Simulation summary

1. tetragonal InAlP2 (P-4m2, #115), +0.5% [001] uniaxial strain: PBEsol+D3(BJ) E_strain 0.120 meV per atom, uniaxial stress (tension positive) 0.331 GPa
2. Ba2TiSnO6 (P4/mmm), at 4 GPa: DFT (PBEsol) a-axis lattice constant 5.689 Å, c 4.041 Å, density ρ 6.822 g/cm^3, average nearest-neighbor distance ⟨dNN⟩ 2.153 Å